First-principles data

Q: What does r2SCAN + Landauer transport give for Cl at the Σ9 (114)[1-10] symmetric tilt boundary in face-centred cubic Rh (substituting for Rh, 3.26 solute atoms per nm²) (remark: this method missed its lab check on pure metals' clean boundaries; the solute changed the boundary's structure; may not be converged; the boundary changed form in its last relaxation)?
A: The specific resistance added to the clean boundary's is 0.112 fΩ m², the specific resistance is 0.522 fΩ m², the mean electron reflection probability is 55.3 % and the Landauer conductance per area is 1.059 ×10¹⁵ S/m².

Task: estimate the PBEsol + Landauer transport result for Ru at the Σ3 (111) symmetric tilt boundary about [1-10] in bcc W (substituting for W, 2.87 solute atoms per nm²) (remark: the same calculation in r2SCAN missed its lab check on pure metals' clean boundaries; the functionals differ widely on the added resistance; may not be converged).
Answer: specific resistance added to the clean boundary's 0.020 fΩ m², specific resistance 1.43 fΩ m², mean electron reflection probability 57.1 % and Landauer conductance per area 0.3989 ×10¹⁵ S/m²

Q: What does r2SCAN + Landauer transport give for cobalt incorporated on the aluminum sublattice at the Σ5 (210) symmetric tilt grain boundary about [001] in CsCl-type NiAl (2.73 solute atoms per nm²) (remark: this method missed its lab check on pure metals' clean boundaries; what a magnetic solute adds depends strongly on the functional; the functionals differ on the solute's moment; may not be converged)?
A: The specific resistance added to the clean boundary's is 0.218 fΩ m², the specific resistance is 1.04 fΩ m², the mean electron reflection probability is 51.3 % and the Landauer conductance per area is 0.4954 ×10¹⁵ S/m².

Task: estimate the r2SCAN + Landauer transport result for Mg substituting for Cu at the Σ5 (310)[001] symmetric tilt grain boundary in θ-CuAl2 (2.2 solute atoms per nm²) (remark: this method missed its lab check on pure metals' clean boundaries; may include another fault beside the boundary; may not be converged).
Answer: specific resistance added to the clean boundary's 0.087 fΩ m², specific resistance 0.589 fΩ m², mean electron reflection probability 35.3 % and Landauer conductance per area 0.5985 ×10¹⁵ S/m²